With DFT (r2SCAN), we obtain for monoclinic Ti<sub>5</sub>WC<sub>5</sub> (C2/m) a Ti 3d partial density of states at the Fermi level per eV per Ti atom of 0.68, a W 5d partial density of states at the Fermi level per eV per W atom of 0.31 and a C 2p partial density of states at the Fermi level per eV per C atom of 0.12.